First-principles data

| Formula | Symmetry | Theory | Lowest optical phonon at the zone centre (negative if imaginary) [cm⁻¹] |
|---|---|---|---|
| ordered W₀.₅Mo₀.₅S₀.₅Se₁.₅ | P3m1 | r²SCAN+D3(BJ) | 25.80 |